[HSE06] CaMgZn₂Se₄ [Amm2] (remark: doubtful: the cell and its end members may not have kept one structure): energy relative to the composition-weighted average of MgZnSe₂ and CaZnSe₂ in their Cmmm forms = 15.89 meV/atom